First-principles data

Formula & Symmetry & System & Functional & Remark & Result \\
\hline
Cu5Co3 & P-6m2 & - & DFT (PBE) & - & density of states within about 0.2 eV of the Fermi energy 1.134 states/eV per atom; spin polarisation of the electronic states near the Fermi level -72.82 %; largest local magnetic moment (spin contribution) 1.659 μB \\
InGaPAs & Pmm2 & ε_biax = -1.5% in the (001) plane & DFT-LDA & - & volume 23.1 Å³ per atom \\
TiPtSi & Pnma & ε_biax = -1.5% in the (001) plane & DFT (PBEsol) & without LO-TO splitting & highest-frequency Γ mode without LO–TO splitting 459 cm-1 \\
GaScN2 & Pmc21 & - & DFT (PBE) & doubtful & directional harmonic mean hole mass ⟨1/mh*⟩⁻¹ 3.040 m0 \\
InGaS2 & - & ultrathin sheet & MS2 & doubtful & electron affinity (EA) 3.97 eV \\
Sn4Si3C & P3m1 & - & GFN1-xTB (tight binding) & without LO-TO splitting & highest-frequency Γ mode without LO–TO splitting 548 cm-1 \\
Cs3RbPt2Cl12 & P-4m2 & - & DFT (PBE) & doubtful & CBM effective mass 1.00 m0 \\
Si6Ge3CSn2 & Cm & -2.25% biaxial strain in (001), no Poisson relaxation & PET-MAD-S 1.6 (machine-learned potential) & - & strain energy Es 13.16 meV per atom; average in-plane stress (tensile positive) -4.660 GPa \\
PdCo & P-3m1 & - & DFT (PBE) & not the ground state & theoretical density 10.26 g/cm3; avg. NN distance rNN 2.533 angstrom; cell length a 2.690 angstrom; lattice parameter c 8.537 angstrom; mean Pd-site bond distance (CN = 12) 2.720 angstrom \\
BaSrInTaO6 & F-43m & - & DFT (PBE) & - & volume 14.5 Å³ per atom \\
TaVSe5 & I4mm & - & DFT (PBEsol) & - & formation energy from the elements -0.17 eV/atom \\
GeTiO3 & Pm-3m & - & DFT (PBEsol) & - & lowest optical phonon frequency at Γ (imaginary shown as negative) -242.5 cm-1; mean electronic dielectric constant ε∞ 9.740; zero-frequency electronic refractive index (directional average) 3.121; ne − no 0.000 \\
Fe5CoSe6 & P-3m1 & +1.5% uniaxial strain along [11-20], other dimensions held & DFT (PBE) & - & density of states within about 0.4 eV of the Fermi energy 1.101 states/eV per atom; spin polarisation of the electronic states near the Fermi level -43.99 %; largest local magnetic moment (spin contribution) 2.474 μB; strain energy Es 1.485 meV per atom; uniaxial normal stress (compression negative) 1.914 GPa \\
4H-GeC & - & - & GFN1-xTB (tight binding) & - & lowest optical phonon frequency at Γ (imaginary shown as negative) 100.2 cm-1 \\
HfSSe & P3m1 & uniaxial strain ∥ [1-100]: -0.75% & rev-vdW-DF2 & - & strain energy Es 0.534 meV per atom; uniaxial normal stress (compression negative) -0.991 GPa \\
BaSrCa2Sn2 & Pmn21 & - & PET-OMAD-S (machine-learned potential) & - & arithmetic mean of the Voigt and Reuss shear moduli 17.66 GPa; Hill Young's modulus EH 43.81 GPa; Poisson's ratio from the Hill-averaged bulk and shear moduli 0.240; isotropic aggregate VP 3.475 km s⁻¹; polycrystalline shear wave velocity 2.032 km s⁻¹; θD from the mean sound velocity 204.9 K \\